According to LDA, VOBr2 [Immm, #71] ((110)-layered antiferromagnetic order) has a net magnetization of 0.00 Bohr magnetons per atom. According to r²SCAN, MnCrGe [P63/mmc, #194] (remark: doubtful) has a net magnetization of 1.68 Bohr magnetons per atom. At the vdW-DF2 level, Np2KTe6 [Immm, #71] (+3% (001) biaxial strain) (remark: doubtful: the k-mesh, or the interpolation on it, may be too coarse) shows a net magnetization of 0.72 Bohr magnetons per atom. According to LDA+SOC, NiCo3 [R-3m, #166] has a net magnetization of 1.30 Bohr magnetons per atom. At the r²SCAN level, TiCsS2 [R3m, #160] shows a net magnetization of 0.25 Bohr magnetons per atom. According to LDA, Cu5Ag4Ru [P3m1, #156] has a net magnetization of 0.00 Bohr magnetons per atom. At the r2SCAN+D3(BJ) level, PtVSe2Te2 [Cm, #8] (120° spin spiral) shows a net magnetization of 0.00 Bohr magnetons per atom. According to AM05, RhMn [Pm-3m, #221] (120° spin spiral) has a net magnetization of 0.00 Bohr magnetons per atom. According to GAM, Mg2HfZrCo2Ga2 [P-4m2] (on the lattice of Mg2HfZrRh2Ga2) has a net magnetization of 0.31 Bohr magnetons per atom. At the WC level, CoFeSi [P3m1, #156] (+2% (11-20) biaxial strain) shows a net magnetization of 0.95 Bohr magnetons per atom. According to r²SCAN, GeMn3NiO7 [P63, #173] has a net magnetization of 1.25 Bohr magnetons per atom. According to BLYP, CoRu4V5 [P4/mmm, #123] has a net magnetization of 0.29 Bohr magnetons per atom. At the PBEsol+SOC level, Cu2USr2S5 [C2/m, #12] (+4.5% [001]/[010] shear strain) shows a net magnetization of 0.17 Bohr magnetons per atom. At the GGA-PBEsol level, Ni12PtFe3 [P4/mmm, #123] shows a net magnetization of 1.01 Bohr magnetons per atom. According to GGA-PBEsol, Co3Ag3Mo2 [Amm2, #38] has a net magnetization of 0.02 Bohr magnetons per atom. At the LDA level, WMnSr2O6 [P21/c, #14] (+2.4% (100) biaxial strain) (remark: not the ground state) shows a net magnetization of 0.50 Bohr magnetons per atom. According to r²SCAN, PbCo4Sc5 [P4/mmm, #123] has a net magnetization of 0.14 Bohr magnetons per atom. According to GGA-PBEsol, CoCaS2O8 [C2/m, #12] (uniaxially strained by -1% along [100]) has a net magnetization of 0.25 Bohr magnetons per atom. According to r²SCAN, WCoNi6 [P4/mmm] has a net magnetization of 0.35 Bohr magnetons per atom. According to TM, HfZnMn [I4mm] has a net magnetization of 0.00 Bohr magnetons per atom. At the HSE level, Gd2Ti2O7 [C2/m] shows a net magnetization of 1.27 Bohr magnetons per atom. At the GGA-PBEsol level, Cu5Pt4Co3 [P3m1, #156] (under uniaxial strain of +1.5% in the [11-20] direction, other dimensions fixed) shows a net magnetization of 0.47 Bohr magnetons per atom. At the GGA-PBEsol level, Ni2La2O5 [C2/c, #15] (under an applied pressure of 2 GPa) shows a net magnetization of 0.13 Bohr magnetons per atom. According to r²SCAN, CuCoSrGe2 [I-4m2, #119] has a net magnetization of 0.34 Bohr magnetons per atom. At the GGA-PBEsol level, MnAg2SiS4 [I-42m, #121] (++− spin pattern) shows a net magnetization of 0.21 Bohr magnetons per atom. According to GGA-PBEsol, GaCo6MgC2 [Fm-3m, #225] (uniaxially strained by +1.5% along [111]) has a net magnetization of 0.09 Bohr magnetons per atom. According to LDA+U, Sr3HfMn2O9 [P-3m1] has a net magnetization of 0.00 Bohr magnetons per atom. At the BEEF-vdW level, MnIr5Nb2 [Amm2, #38] shows a net magnetization of 0.32 Bohr magnetons per atom. At the v2-sregTM level, AlCo7 [Fm-3m, #225] shows a net magnetization of 1.32 Bohr magnetons per atom. At the MS1 level, SnNi6Mn [P4/mmm, #123] shows a net magnetization of 0.84 Bohr magnetons per atom. At the TASK level, Al4Co5Ti3 [Pmm2, #25] (+4.5% (010) biaxial strain) (remark: doubtful) shows a net magnetization of 0.14 Bohr magnetons per atom. At the EV93 level, Sr3CoZnO6 [R-3c] (spins alternating (0001) planes) shows a net magnetization of 0.00 Bohr magnetons per atom.